amorphous MoO3 with 4.1 OH per nm² (a model of molybdenum's native oxide), carrying the product of O-H* + Mo(NtBu)2(NMe2)2 → O-Mo(NtBu)2(NMe2)* + HNMe2, reaction Mo(NtBu)2(NMe2)* + H2 → MoH(NtBu)2* + HNMe2, 1.46 nm² cell by r2SCAN+rVV10 (remark: not checked against measurements; from a constrained structure, not a true saddle; one patch of a glass that a learned potential made) → activation barrier (from the adsorbed state) 1.03 eV, transition-state energy (relative to the separated reactants) 0.93 eV
amorphous HfO2 at an OH density of 6.7 per nm² on which Ru(dmpd)2 has reacted with a surface O-H* to give O-Ru(dmpd)* and Hdmpd, reaction Ru(dmpd)* + H2 → RuH(dmpd)* + H* (with that H on an atom that held the fragment), 1.19 nm² surface unit cell by rev-vdW-DF2//r2SCAN+rVV10 (remark: not checked against measurements; one patch of a glass that a learned potential made; the precursor's own reaction is doubtful) → activation barrier (from the adsorbed state) 0.93 eV, transition-state energy (relative to the separated reactants) 0.59 eV
bare TiN(100), reaction Mo(CO)6 → Mo(CO)5* + CO* at a full inhibitor layer of 1-hexyne (bound by BuCCH → C6H9* + ½ H2; 5.6 per nm²), 1.78 nm² cell by r2SCAN+rVV10 (remark: not checked against measurements; from a constrained structure, not a true saddle; its electronic state is in doubt; the inhibitors move aside, over an unknown barrier) → activation barrier (from the adsorbed state) 3.95 eV
Ru (0001), bare, reaction C3H4F3S* → C3H4F3* + S* at a full inhibitor layer of CF3C2H4SH (bound by CF3C2H4SH → C3H4SF3* + ½ H2; 5.7 per nm²), 1.57 nm² surface unit cell by RPBE//r2SCAN+rVV10 (remark: r2SCAN+rVV10 missed its lab check on layers' densities and losses) → activation barrier 1.03 eV
methylated a-SiO2 representing SiOCH, with surface densities of 2.8 nm⁻² for Si-CH3 and 1.4 nm⁻² for OH, reaction O-H* + Cu(hfac)2 → O-Cu(hfac)* + Hhfac (Cu(hfac)2 = bis(hexafluoroacetylacetonato)copper), 2.90 nm² surface unit cell by optB88-vdW//r2SCAN+rVV10 (remark: r2SCAN+rVV10 missed its lab check on barriers; one patch of a glass that a learned potential made; the slab may have a lower form) → activation barrier (from the adsorbed state) 1.25 eV, transition-state energy (relative to the separated reactants) -0.25 eV
bare Mo(110), reaction C3H4F3S* → C3H3F3 + SH* at a full inhibitor layer of CF3C2H4SH (bound by CF3C2H4SH → C3H4SF3* + ½ H2; 5.9 per nm²), 1.54 nm² cell by optB88-vdW//r2SCAN+rVV10 (remark: r2SCAN+rVV10 missed its lab check on layers' densities and losses; from a constrained structure, not a true saddle; the products lie above the transition state; the saddle may be that of another motion) → activation barrier 1.30 eV
OH-terminated disordered RuO2 layer on Ru(0001) at 3.8 OH/nm², modelling native ruthenium oxide, reaction O-H* + HfCpCl3 → O-HfCl3* + CpH (HfCpCl3 = trichloro(cyclopentadienyl)hafnium), 1.57 nm² surface unit cell by rev-vdW-DF2//r2SCAN+rVV10 (remark: r2SCAN+rVV10 missed its lab check on barriers; a structure isn't fully relaxed; includes a change of the surface's moments; its electronic state is in doubt; one patch of a glass that a learned potential made) → activation barrier (from the adsorbed state) 1.04 eV
bare Cu(111), reaction Si(NCO)4 → Si(NCO)3* + NCO*, 0.88 nm² cell by r2SCAN+rVV10 (remark: this method missed its lab check on barriers; a higher saddle may lie on the way; an unconfirmed saddle) → activation barrier (from the adsorbed state) 1.08 eV, transition-state energy (relative to the separated reactants) 0.28 eV